Simulation summary

## Ta2Cu3Ge (P63/mmc)
r2SCAN results
absolute value of the nuclear quadrupole coupling constant of copper: 12.4 MHz
highest-frequency Cu NQR line: 6.54 MHz
Ge-site Vzz: 3.49 ×10²¹ V/m²
asymmetry parameter η of the Ge EFG tensor: 0.00
absolute value of the nuclear quadrupole coupling constant of germanium: 16.5 MHz
highest-frequency Ge NQR line: 2.75 MHz

## Sc6InAs2Se3 (C2/m)
r2SCAN results
absolute value of the nuclear quadrupole coupling constant of arsenic: 5.68 MHz
highest-frequency As NQR line: 3.18 MHz

## SrMg2ZnGa (I4mm)
r2SCAN results
absolute value of the nuclear quadrupole coupling constant of magnesium: 1.78 MHz
highest-frequency Mg NQR line: 0.507 MHz
Zn-site Vzz: -2.27 ×10²¹ V/m²
asymmetry parameter η of the Zn EFG tensor: 0.00
absolute value of the nuclear quadrupole coupling constant of zinc: 6.70 MHz
highest-frequency Zn NQR line: 2.01 MHz

## Rb5Sb2Br2 (Cmce)
r2SCAN+rVV10 results
absolute value of the nuclear quadrupole coupling constant of bromine: 4.24 MHz
highest-frequency Br NQR line: 2.20 MHz

## BaLaCuSe2S (Cmcm)
r2SCAN+rVV10 results
absolute value of the nuclear quadrupole coupling constant of lanthanum: 19.8 MHz
highest-frequency La NQR line: 4.04 MHz
Cu-site Vzz: -1.17 ×10²¹ V/m²
asymmetry parameter η of the Cu EFG tensor: 0.24
absolute value of the nuclear quadrupole coupling constant of copper: 6.23 MHz
highest-frequency Cu NQR line: 3.15 MHz

## MnTh2Se5 (C2/c)
r2SCAN+rVV10 results
absolute value of the nuclear quadrupole coupling constant of thorium: 1182 MHz
highest-frequency Th NQR line: 333 MHz

## Cs2Pt3S4 (Fmmm)
r2SCAN+rVV10 results
absolute value of the nuclear quadrupole coupling constant of sulfur: 6.72 MHz
highest-frequency S NQR line: 3.37 MHz

## Mg2Zn4Ga5 (Immm)
r2SCAN results
absolute value of the nuclear quadrupole coupling constant of zinc: 5.71 MHz
highest-frequency Zn NQR line: 1.60 MHz

## ScMgIn6 (P4/mmm)
r2SCAN results
absolute value of the nuclear quadrupole coupling constant of magnesium: 1.83 MHz
highest-frequency Mg NQR line: 0.548 MHz

## ilmenite-type LiTaO3
r2SCAN results
absolute value of the nuclear quadrupole coupling constant of tantalum: 1329 MHz
highest-frequency Ta NQR line: 285 MHz
O-site Vzz: 1.57 ×10²¹ V/m²
asymmetry parameter η of the O EFG tensor: 0.47
absolute value of the nuclear quadrupole coupling constant of oxygen: 0.969 MHz
highest-frequency O NQR line: 0.279 MHz

## PdPt14Al (Amm2)
r2SCAN results
absolute value of the nuclear quadrupole coupling constant of aluminum: 1.81 MHz
highest-frequency Al NQR line: 0.499 MHz

## NbPdGa2 (P4/mmm)
r2SCAN results
absolute value of the nuclear quadrupole coupling constant of palladium: 82.2 MHz
highest-frequency Pd NQR line: 24.6 MHz
Ga-site Vzz: -3.67 ×10²¹ V/m²
asymmetry parameter η of the Ga EFG tensor: 0.00
absolute value of the nuclear quadrupole coupling constant of gallium: 15.2 MHz
highest-frequency Ga NQR line: 7.58 MHz

## PbCdInBr5 (C2/c)
r2SCAN+rVV10 results
absolute value of the nuclear quadrupole coupling constant of indium: 126 MHz
highest-frequency In NQR line: 20.8 MHz

## Pd6Zn2As (P4_2/mnm)
r2SCAN results
absolute value of the nuclear quadrupole coupling constant of arsenic: 27.0 MHz
highest-frequency As NQR line: 14.5 MHz

## C10H7NS (P-1)
r2SCAN+rVV10 results
absolute value of the nuclear quadrupole coupling constant of sulfur: 29.1 MHz
highest-frequency S NQR line: 15.8 MHz

## (NH4)2C8O4F4 (C2/m)
r2SCAN+rVV10 results
absolute value of the nuclear quadrupole coupling constant of nitrogen: 0.133 MHz
highest-frequency N NQR line: 0.121 MHz
F-site Vzz: 28.6 ×10²¹ V/m²
asymmetry parameter η of the F EFG tensor: 0.18

## LaNiC (P4_2/mmc)
r2SCAN results
absolute value of the nuclear quadrupole coupling constant of nickel: 19.2 MHz
highest-frequency Ni NQR line: 9.84 MHz
C-site Vzz: -2.46 ×10²¹ V/m²
asymmetry parameter η of the C EFG tensor: 0.07

## LaSc2Pd4Zn (R-3m)
r2SCAN results
absolute value of the nuclear quadrupole coupling constant of scandium: 19.0 MHz
highest-frequency Sc NQR line: 4.07 MHz

## C16H32CoN2O16P4 (P-1)
r2SCAN+rVV10 results
absolute value of the nuclear quadrupole coupling constant of cobalt: 103 MHz
highest-frequency Co NQR line: 21.4 MHz

## Sr2GdSbO6 (P21/c)
r2SCAN results
absolute value of the nuclear quadrupole coupling constant of gadolinium: 82.3 MHz
highest-frequency Gd NQR line: 41.2 MHz
Sb-site Vzz: 0.92 ×10²¹ V/m²
asymmetry parameter η of the Sb EFG tensor: 0.94
absolute value of the nuclear quadrupole coupling constant of antimony: 12.1 MHz
highest-frequency Sb NQR line: 3.24 MHz

## CeGd2TaO7 (Cmcm)
r2SCAN+U results
absolute value of the nuclear quadrupole coupling constant of tantalum: 2181 MHz
highest-frequency Ta NQR line: 461 MHz

## Sr2YCu2GaO7 (Ima2)
r2SCAN results
absolute value of the nuclear quadrupole coupling constant of gallium: 38.6 MHz
highest-frequency Ga NQR line: 19.4 MHz

## Tm2Co2Al (Immm)
r2SCAN results
absolute value of the nuclear quadrupole coupling constant of aluminum: 10.3 MHz
highest-frequency Al NQR line: 2.82 MHz

## Sr2InNpO6 (P2_1/c)
r2SCAN+U results
absolute value of the nuclear quadrupole coupling constant of indium: 45.5 MHz
highest-frequency In NQR line: 7.27 MHz